DFT results

SCAN gives Zn6Ga2AlBN8 (space group P1) (remark: doubtful: it includes the strain energy of another functional's geometry) a formation energy referenced to the Cc phases of Zn3GaAlN4 and Zn3GaBN4 of 0.032 meV per atom.